Simulation summary

* C₁₈H₁₄Cl₂OTi (P1̄): r²SCAN+rVV10 O quadrupolar coupling constant C_Q (absolute value) 7.13 MHz, highest O NQR frequency 2.07 MHz
* Sc2Ni2Cu (Immm): r²SCAN Ni quadrupolar coupling constant C_Q (absolute value) 25.6 MHz, highest Ni NQR frequency 12.9 MHz, electric field gradient V_zz at Cu 5.73 ×10²¹ V/m², asymmetry parameter of the electric field gradient at Cu 0.56, Cu quadrupolar coupling constant C_Q (absolute value) 30.5 MHz, highest Cu NQR frequency 16.0 MHz